Computed values

SCAN+rVV10 predicts that NbV3O10 (space group Pm, No. 6) (remark: doubtful: the cell and its end members may not have kept one structure) has an energy of mixing ΔE_mix (reference states: V2O5 and Nb2O5, both in space group P21/m) of 15.02 meV/atom.